| compound | symmetry | theory | highest zone-centre vibration of the computed cell [cm⁻¹] | energy of mixing from ZnTe and ZnS in the F-43m structure [meV/atom] |
|---|---|---|---|---|
| tetragonal ordered ZnTe0.5S0.5 | P-4m2, no. 115 | DFT-PBEsol | 296.4 | 62.32 |